First-principles data

Task: estimate the transition-state theory on optB88-vdW//r2SCAN+rVV10 (no better than guessing on published processes) result for the initial uptake of (cyclopentadienyl)tris(dimethylamido)hafnium after the inhibitor 2,2,6,6-tetramethyl-3,5-heptanedione (enol) (100 Pa; a full layer wherever it stays) on bare Cu(111) versus amorphous SiO2 with 4.1 OH per nm² (precursor at 10 Pa) (remark: r2SCAN+rVV10 missed its lab check on sticking probabilities; first steps on ideal surfaces, not a film's selectivity; one patch of a glass that a learned potential made; the slab has a lower form; this approach missed its lab check on selectivity; uptake on Cu(111) is rough; uptake on SiO2 may be too low).
Answer: log10 of the ratio of the uptake rate on Cu(111) to that on SiO<sub>2</sub> at 150 °C -4.3, log10 of the ratio of the uptake rate on Cu(111) to that on SiO<sub>2</sub> at 250 °C 7.6 and log10 of the ratio of the uptake rate on Cu(111) to that on SiO<sub>2</sub> at 350 °C 10.3